Calculated properties

r2SCAN gives trigonal Ti8Si in P-3m1 a magnetic moment of 0.00 μ_B/atom.
r2SCAN predicts that tetragonal Zr10RhSnSb4 in I422 has a bulk modulus B_0 of 121 GPa.
r2SCAN predicts that rhombohedral Li2MnPd3 in R-3m has a maximum on-site magnetic moment of 4.03 μ_B, a μ_0M of 0.00 T, an absolute DOS spin polarization at E_F of 0.00 % and an energy of the lowest non-ferromagnetic order relative to the ferromagnetic state of -125 meV per magnetic atom.
r2SCAN predicts that triclinic LaCu3O6 in P-1 has a magnetic moment of 0.00 μ_B/atom.
r²SCAN+DMFT at 600 K with J = 0.74 eV gives CrNb12O10 in P4/mmm (j: 0.74, double counting: following, bands: r2scan, kelvin: 600) a relative DMFT spectral weight of the magnetic ions at the poorer gap edge (taken as 0 for no gap or a gap set by a wide band) of 0.00 %.
r²SCAN+rVV10 gives monoclinic Tl6Se2S (20-1) in C2/m a surface energy per unit area of 0.22 J/m².
r2SCAN predicts that triclinic Pd3C2 in P-1 (remark: the magnetic order is undecided) has a magnetic moment of 0.26 μ_B/atom.
r²SCAN+U predicts that tetragonal Li2CoO2 in I41/acd has a shear modulus G of 46 GPa and a Young's modulus E of 119 GPa.
r²SCAN+rVV10 gives trigonal Ti3AlP4 in P3m1 a calculated energy band gap of 0.00 eV.
r2SCAN gives BeHgGe2As4 in I-42m a mean atomic volume of 22.3 Å3/atom.
HSE06 predicts that orthorhombic Rb4SeS3 in Cmmm has a calculated minimum vertical gap between the valence and conduction bands of 2.47 eV and a calculated band-gap energy (incl. SOC) of 2.36 eV.
r2SCAN gives cubic Sc3ZrIr4BiSb3 in P-43m a bulk modulus B_0 of 136 GPa.
derived from G₀W₀@HSE06 predicts that tetragonal Ga2Te5 (digallium pentatelluride) in I4/m has a ΔE_g (G₀W₀ − HSE06) of 0.22 eV.
r2SCAN predicts that monoclinic La4CuO7 (20-1) in C2/m has a surface energy per unit area of 0.74 J/m².
r2SCAN predicts that triclinic Ba2SnMo2O10 in P-1 (spin-unpolarized) has a ΔH_f of -2.48 eV per atom.
r2SCAN predicts that orthorhombic La2Fe3Ga9 in Cmcm has a shear modulus G of 46 GPa and a Young's modulus E of 117 GPa.
r2SCAN gives tetragonal Ba3CdZnSc2As2O5 (105) in I-4m2 a surface energy per unit area of 0.80 J/m².
r2SCAN gives triclinic K14AgBiO4(PO4)4 in P1 a crystal density of 3.16 g/cc, an energy relative to competing phases of 45 meV atom⁻¹ and a crystal binding energy relative to isolated atoms of 4.27 eV per atom.
r2SCAN gives a dilute Mo solute in CoNb2N3 in P-62m a Nb-site substitutional solution enthalpy of Mo of -0.79 eV, a ΔH_sol(Mo on Nb site) at saturation of 0.46 eV and a ΔV per Mo-for-Nb substitution of -1.9 Å³.
HSE06 gives tetragonal Lu2Cd(NO3)8 in I-4 a magnetic moment of 0.00 μ_B/atom.
r²SCAN+rVV10 gives triclinic Hf6O12(O2) in P-1 a crystal density of 8.95 g/cc, an energy relative to competing phases of 68 meV atom⁻¹ and a crystal binding energy relative to isolated atoms of 7.42 eV per atom.
r2SCAN predicts that cubic MgSe (magnesium selenide) in P-43m has an ion-clamped dielectric constant (r²SCAN) of 3.79. In experiments on MgSe (rock-salt, Fm-3m), the electronic permittivity is 5.95.
HSE06 gives SrI2 in Pbca a calculated energy band gap of 4.87 eV.
r²SCAN+U gives orthorhombic ZnW2O6 in Pmn21 a ΔH_f of -1.94 eV per atom.
PBEsol predicts that rhombohedral Ba6Tc5O18 (0001) in R-3m has a surface energy per unit area of 0.47 J/m².
PBEsol+DMFT at 600 K with a fixed double counting, paramagnetic gives SrRhCu in Imma a DMFT spectral gap in the paramagnetic state of 0.0 eV, a DMFT mass enhancement of 1.13, a DMFT electronic specific heat coefficient per formula unit of 5.5 mJ/(mol K²), a largest equal-time local moment along one axis in DMFT of 1.04 μ_B and a maximum persistent local moment μ_loc (one Cartesian component, paramagnetic DMFT) of 0.09 μ_B.
r²SCAN+rVV10 predicts that Y2MnBBi in C2/m has a magnetic moment of 0.00 μ_B/atom.
r²SCAN+rVV10 predicts that triclinic Tl2Re3Cl18 (2-10) in P1 (remark: may be polar) has a surface energy per unit area of 0.14 J/m².
r2SCAN predicts that orthorhombic ZrGaSi2 in Pmmn has a mean atomic volume of 17.2 Å3/atom.
r2SCAN gives triclinic Zn3MoO5 in P1 a ΔH_f of -1.74 eV per atom.
r2SCAN predicts that orthorhombic Zr3O (111) in Cmmm has a surface energy per unit area of 1.90 J/m².
r²SCAN+rVV10 gives LaSi3As5 in P21 a crystal density of 4.78 g/cc, an energy relative to competing phases of 102 meV atom⁻¹ and a crystal binding energy relative to isolated atoms of 4.17 eV per atom.